{"formula": "geminal-silanol-terminated α-quartz SiO2(0001) (9.7 OH nm⁻²)", "case": "etch step (*O)Si(OH)3 + H2O(g) + H2O(g) → *OH + H2O(g) + Si(OH)4(g) (H2O breaking the last Si-O back bond, with a second H2O as the proton's relay; once the site has reacted with 1 H2O), A_cell = 1.44 nm²", "xc": "rev-vdW-DF2//r²SCAN+rVV10", "remark": "r2SCAN+rVV10 missed its lab check on barriers; a higher saddle may lie on the way", "energy barrier from the adsorbed reactants to the transition state [eV]": 2.12, "transition-state energy minus the sum of the isolated reactant energies [eV]": 0.96, "activation energy of the reverse reaction starting from the adsorbed products [eV]": 1.95}